Simulation summary

Task: estimate the DFT (r2SCAN) result for Ge6SiC [P3m1] (+0.75% biaxial strain in the (0001) plane).
Answer: wavenumber of the lowest-lying optical phonon at the Brillouin zone centre (negative if imaginary) 56.52 cm^-1

Q: What does DFT (LDA) give for Ca3AsBr3 [Pm-3m]?
A: The wavenumber of the lowest-lying optical phonon at the Brillouin zone centre (negative if imaginary) is 36.76 cm^-1, the mean electronic dielectric constant ε_∞ is 5.712, the polarization-averaged long-wavelength refractive index is 2.390 and the n_e − n_o is 0.000.

Q: What does r2SCAN+rVV10 give for GeSc2Te4 [R-3m] (+1.5% biaxial strain in the (0001) plane, other dimensions held)?
A: The wavenumber of the lowest-lying optical phonon at the Brillouin zone centre (negative if imaginary) is 42.01 cm^-1.

Task: estimate the DFT-PBEsol result for Zr3Ir2AgAl3 [P-62m].
Answer: wavenumber of the lowest-lying optical phonon at the Brillouin zone centre (negative if imaginary) 108.2 cm^-1

Task: estimate the DFT-PBEsol result for Na2ScAsS4 [P2/m].
Answer: wavenumber of the lowest-lying optical phonon at the Brillouin zone centre (negative if imaginary) 17.86 cm^-1, mean electronic dielectric constant ε_∞ 8.346 and polarization-averaged long-wavelength refractive index 2.889

Q: What does DFT (r2SCAN) give for CuAgGaBO4 [I-4]?
A: The wavenumber of the lowest-lying optical phonon at the Brillouin zone centre (negative if imaginary) is -60.20 cm^-1.

Task: estimate the HISS+SOC result for Ti2Se [P6_3/mmc].
Answer: wavenumber of the lowest-lying optical phonon at the Brillouin zone centre (negative if imaginary) 111.4 cm^-1

Q: What does DFT (r2SCAN) give for Sn2Mg2S3Se [Pmm2]?
A: The wavenumber of the lowest-lying optical phonon at the Brillouin zone centre (negative if imaginary) is -90.31 cm^-1.

Q: What does DFT (r2SCAN) give for NbO [P4/nmm]?
A: The wavenumber of the lowest-lying optical phonon at the Brillouin zone centre (negative if imaginary) is -207.6 cm^-1.

Task: estimate the MACE-MPA-0 (machine-learned potential) result for Al2B2P3As [P3m1].
Answer: wavenumber of the lowest-lying optical phonon at the Brillouin zone centre (negative if imaginary) 58.04 cm^-1

Q: What does DFT-PBEsol give for Sc2ZnAl3 [P6_3/mmc]?
A: The wavenumber of the lowest-lying optical phonon at the Brillouin zone centre (negative if imaginary) is 102.7 cm^-1, the phonon-limited in-plane resistivity ρ_ab at 300 K is 38.29 μΩ·cm, the ρ_c (phonon-limited, 300 K) is 23.43 μΩ·cm, the λ_e-ph is 0.406 and the electron mean free path (EMFP) at 300 K is 4.368 nm.

Task: estimate the DFT (r2SCAN) result for NbNi5 [Cmmm].
Answer: wavenumber of the lowest-lying optical phonon at the Brillouin zone centre (negative if imaginary) 160.8 cm^-1

Task: estimate the hybrid DFT (HSE06) result for perovskite strontium ferrate(IV) (uniaxial [001] strain of +1.5%).
Answer: wavenumber of the lowest-lying optical phonon at the Brillouin zone centre (negative if imaginary) 156.7 cm^-1

Q: What does DFT (r2SCAN) give for magnesium selenate (MgSeO4) [I-4]?
A: The wavenumber of the lowest-lying optical phonon at the Brillouin zone centre (negative if imaginary) is 99.79 cm^-1, the mean electronic dielectric constant ε_∞ is 2.111, the polarization-averaged long-wavelength refractive index is 1.453 and the n_e − n_o is 0.004.

Q: What does DFT (r2SCAN) give for LuScGe2O7 [C2]?
A: The wavenumber of the lowest-lying optical phonon at the Brillouin zone centre (negative if imaginary) is 82.22 cm^-1, the mean electronic dielectric constant ε_∞ is 3.480 and the polarization-averaged long-wavelength refractive index is 1.865.

Task: estimate the rVV10 result for 4Hb-TaS2 [P63/mmc] (-1.5% biaxial strain in the (11-20) plane).
Answer: wavenumber of the lowest-lying optical phonon at the Brillouin zone centre (negative if imaginary) 21.49 cm^-1